First-principles data

triclinic Cu$_{2}$C$_{3}$S$_{3}$ (P$\bar{1}$, triclinic), Cd on the Cu site (site 3 of 3), sublattice concentration 1/8; DFT-PBEsol (remark: doubtful: the average over energy may be far from the value at the Fermi level itself, and can even change the other way); density of states within about 0.4 eV of the Fermi level: 0.160 states/eV per atom
trigonal RuCu$_{3}$Al$_{6}$ (P3m1, trigonal), neutral Cu-site vacancy (site 3 of 3), 40-atom simulation cell, with respect to the elemental phases; hybrid DFT (HSE06) (remark: doubtful: it includes the strain energy of another functional's geometry); formation energy: 1.56 eV
orthorhombic Hf$_{5}$Ga (Cmmm, orthorhombic), (010) surface plane, film 19.6 angstroms in thickness; DFT (LDA); density of states within about 0.2 eV of the Fermi level: 1.334 states/eV per atom
hexagonal Y$_{2}$IrGa$_{3}$ (P6$_{3}$/mmc, hexagonal), Si on the Ga site, sublattice concentration 1/18; BLYP (remark: doubtful: it includes the strain energy of another functional's geometry); substitution energy: 0.40 eV
rhombohedral RbHS (R3m, rhombohedral), Cs on the Rb site, sublattice concentration 1/12; rev-vdW-DF2; substitution energy: 0.00 eV
D019 WIr$_{3}$; DFT-PBEsol; density of states within about 0.4 eV of the Fermi level: 0.567 states/eV per atom
Zr2PdH2 (I4/mmm), (100) surface, 4.7 Å film; DFT (r2SCAN); work function: 3.97 eV
triclinic Hf$_{5}$In$_{2}$ (P$\bar{1}$, triclinic), Zn on the In site, sublattice concentration 1/8; SG4 (remark: doubtful: it includes the strain energy of another functional's geometry); substitution energy: 0.45 eV